Computed values

* CuFeSrAs2 (I-4m2, no. 119): r²SCAN formation energy -0.6 eV/atom
* SrIrZnGa (R3m): r²SCAN formation energy -0.5 eV/atom
* Ni4Y3Ge4 (Immm, no. 71): r²SCAN formation energy -0.8 eV/atom
* ferrous fluoride (Pbcn, no. 60): r2SCAN+U formation energy -2.5 eV/atom; vs measured: FeF2 (P42/mnm): formation enthalpy = -168.7 kcal/mol (298 K)
* CuYKBr6 (C2, no. 5): r2SCAN+rVV10 formation energy -1.5 eV/atom
* KIn2PuBr6 (R3): r2SCAN+rVV10 formation energy -1.4 eV/atom
* VGeSi (P3_212, no. 153): r²SCAN formation energy -0.3 eV/atom
* Ru2GeSi (P4/mmm): r²SCAN formation energy -0.4 eV/atom
* Al2InSc2 (Cmmm, no. 65): r²SCAN formation energy -0.5 eV/atom
* Ga6Nb10C (P-31m, no. 162): r²SCAN formation energy -0.5 eV/atom
* ordered Hf0.5Ti1.5Ga (Pmc2_1, no. 26): r²SCAN formation energy -0.4 eV/atom
* CaAuIn3 (I4mm): r²SCAN formation energy -0.5 eV/atom